According to r2SCAN, an O atom (bonded to 2 In and 1 Ga at 1.80 to 2.27 Å) in underdense amorphous InGaZnO4 of density 5.53 g/cm³ (defect-free quenched configuration #4) (remark: such values missed their lab check; a learned potential made the glass) has a ¹⁷O quadrupole coupling C_Q (eQV_zz/h) of 5.11 MHz and an asymmetry parameter η of the electric field gradient tensor of 0.69.